formula & symmetry & system & functional & substitution energy [eV] \\
\hline
ditungsten nitride (W₂N) & P6₃/mmc & S-for-N substitution, sublattice concentration 1/8 & r2SCAN meta-GGA & 1.90 \\